Computed values

| compound | space group | functional | energy of the lowest plasmon for the best-conducting or the mean polarisation [eV] |
|---|---|---|---|
| LiMg4Pd4GeSb3 | R3m | r²SCAN+rVV10, for the best-conducting or the mean polarisation | 2.09 |